First-principles data

Q: What does PBEsol ΔSCF on r2SCAN geometries give for a substitutional Be impurity at the In site next to a P-on-In antisite defect in cubic indium phosphide (F-43m) (charge +1, atom: P with 4 P at 2.24 to 2.26 Å, part of the defect) (remark: such values missed their lab check, which had only other elements; one k-point can split like atoms by about 0.3 eV)?
A: The P 2p core-level shift relative to the perfect crystal is 3.12 eV.